Simulation summary

## ZnHoKSe$_{3}$ (Cmcm, no. 63)
r²SCAN+rVV10 shifted to the HSE06 gap results
n$_{a}$(589 nm): 2.51
refractive index at 589 nm for light polarized along b: 2.36
RI at 589 nm (along c): 2.51